crystal; space group; theory; elastic constant C11 [GPa]; elastic constant C12 [GPa]; elastic constant C13 [GPa]; elastic constant C33 [GPa]; elastic constant C44 [GPa]
Pb4ZnSe3Te2; R-3m; PET-OMat-S (machine-learned potential); 26.18; 71.00; 35.65; 69.12; 11.33